rhombohedral Sc2InAlO6 [R3], ordering with R3 symmetry, 100% of pairs unlike | PBE | energy relative to the R3 order with 54% unlike pairs 9.415 meV/atom
rhombohedral InGa2AlO6 [R3], ordering with R3 symmetry, 46% of pairs unlike | r2SCAN (remark: doubtful: it includes the strain energy of another functional's geometry) | energy relative to the R3 order with 54% unlike pairs 10.14 meV/atom
rhombohedral Sc2InGaO6 [R3], ordering with R3 symmetry, 46% of pairs unlike | PBE | energy relative to the R3 order with 54% unlike pairs -3.643 meV/atom